DFT results

According to rev-vdW-DF2, carbon at the nitrogen position (5-fold site) in hexagonal Mg3N2 (P6_3/mmc) (1 in 28) has a M_tot per cell of 1.004 μB and a largest on-site spin moment of 0.314 μB. At the r2SCAN+D3(BJ) level, yttrium at the barium position in orthorhombic BaSrSi (Pnma) (1 in 8) shows a M_tot per cell of 0.926 μB and a largest on-site spin moment of 0.147 μB. At the DFT (PBEsol) level, tantalum at the indium position in TlSe-type In0.5Ga0.5Te (1 in 8) (remark: doubtful: the moment doesn't fit the electron count, so bands are partly filled on this k-mesh) shows a M_tot per cell of 0.936 μB and a largest on-site spin moment of 0.450 μB. At the r2SCAN+rVV10 level, nickel at the bismuth position in monoclinic Ba2BiTaO6 (C2/m) (1 in 4) (remark: doubtful: the moment doesn't fit the electron count, so bands are partly filled on this k-mesh) shows a M_tot per cell of 1.954 μB and a largest on-site spin moment of 1.711 μB. According to DFT (LDA), a neutral Br vacancy (next to 1 Cu) in CuZrBr6 (C2) (32-atom cell) (remark: doubtful: the moment doesn't fit the electron count, so bands are partly filled on this k-mesh) has a M_tot per cell of 2.88 μB and a largest on-site spin moment of 0.351 μB. At the TM level, the neutral potassium vacancy (site 1 of 2) in tetragonal K2TiWN4 (I-4) (40-atom cell) (remark: doubtful: the moment doesn't fit the electron count, so bands are partly filled on this k-mesh) shows a M_tot per cell of 0.748 μB and a largest on-site spin moment of 0.039 μB. According to DFT (r2SCAN), P substituting for O (site 1 of 3) in WAlO4 (C2/m) (6.25% P) (remark: doubtful) has a M_tot per cell of 0.500 μB and a largest on-site spin moment of 0.100 μB. According to optB86b-vdW, chromium at the germanium position in rhombohedral CaB2GeO6 (R-3) (1 in 4) has a M_tot per cell of 2 μB and a largest on-site spin moment of 1.923 μB. According to r2SCAN+rVV10, a neutral K vacancy in K2RuBr6 (C2/m) (36-atom cell) has a M_tot per cell of 9 μB and a largest on-site spin moment of 1.649 μB. According to hybrid DFT (HSE06), neutral antisite arsenic on the aluminum sublattice (site 2 of 2) in rhombohedral GaAl2BAs4 (R3m) (32-atom cell) (remark: doubtful) has a M_tot per cell of 0.499 μB and a largest on-site spin moment of 0.037 μB. According to vdW-DF-cx, Rh substituting for Zr (8-fold site) in Zr3GeO8 (I-42m) (1 in 6) has a M_tot per cell of 1 μB and a largest on-site spin moment of 0.546 μB. According to AM05, a neutral Sr vacancy in SrZrO3 (C2/m) (40-atom cell) has a M_tot per cell of 2 μB and a largest on-site spin moment of 0.476 μB. According to DFT (r2SCAN), a neutral Te interstitial in BaCuCrTe3 (P21/m) (24-atom cell) has a M_tot per cell of 12 μB and a largest on-site spin moment of 3.362 μB. According to r2SCAN+rVV10, rhenium at the niobium position in ilmenite LiNbO3 (1 in 8) has a M_tot per cell of 2 μB and a largest on-site spin moment of 1.002 μB. At the DFT (r2SCAN) level, a neutral H interstitial in K2NaCoN6O12 (Fm-3) (44-atom cell) shows a M_tot per cell of 1 μB and a largest on-site spin moment of 0.245 μB. At the DFT (LDA) level, cadmium at the manganese position (site 2 of 2) in rhombohedral CaMn2SnO6 (R3) (1 in 8) shows a M_tot per cell of 27 μB and a largest on-site spin moment of 4.633 μB. At the DFT (r2SCAN) level, Si substituting for Bi in SrBi2Al2O7 (R32) (1 in 8) shows a M_tot per cell of 1 μB and a largest on-site spin moment of 0.107 μB. At the optB86b-vdW level, bismuth at the tellurium position in orthorhombic SnTeS4 (Pmn2_1) (1 in 4) (remark: doubtful) shows a M_tot per cell of 0.480 μB and a largest on-site spin moment of 0.047 μB. According to DFT (LDA), potassium at the zirconium position in reidite (ZrSiO4) (I4_1/a) (1 in 4) has a M_tot per cell of 3 μB and a largest on-site spin moment of 0.368 μB. According to HLE16, neutral antisite indium on the arsenic sublattice (site 6 of 7) in triclinic In5Al2As7 (P1) (28-atom cell) (remark: doubtful: the moment doesn't fit the electron count, so bands are partly filled on this k-mesh) has a M_tot per cell of 0.709 μB and a largest on-site spin moment of 0.146 μB. According to DFT (PBEsol), the neutral zinc vacancy (site 1 of 8) in trigonal ordered ZnS0.125Se0.875 (P3m1) (48-atom cell) (remark: doubtful: the moment doesn't fit the electron count, so bands are partly filled on this k-mesh) has a M_tot per cell of 0.695 μB and a largest on-site spin moment of 0.080 μB. According to vdW-DF2, germanium at the boron position (site 2 of 2) in orthorhombic FeB4O7 (Cmcm) (1 in 16) has a M_tot per cell of 15 μB and a largest on-site spin moment of 3.408 μB. At the DFT (PBEsol) level, germanium at the arsenic position in tetragonal InAsS4 (I-4) (1 in 5) (remark: doubtful: the moment doesn't fit the electron count, so bands are partly filled on this k-mesh) shows a M_tot per cell of 0.700 μB and a largest on-site spin moment of 0.062 μB. According to DFT (LDA), neutral interstitial hydrogen in rhombohedral Ba2NH (R3m) (28-atom cell) (remark: doubtful) has a M_tot per cell of 0.002 μB and a largest on-site spin moment of 0.000 μB.